We ran r2SCAN on ScRu2Bi (Fm-3m) and found that its sunlight absorbed by an opaque piece is 48 %, its daylight through a 10 nm film is 18 % and its mean interband ε2 from 800 to 2500 nm is 18.
We ran r2SCAN+rVV10 on Hg4CdSe5 (I-4m2) and found that its sunlight absorbed by an opaque piece is 71 %, its daylight through a 10 nm film is 48 %, its width of hyperbolic range is 0.00 eV and its mean interband ε2 from 800 to 2500 nm is 3.8.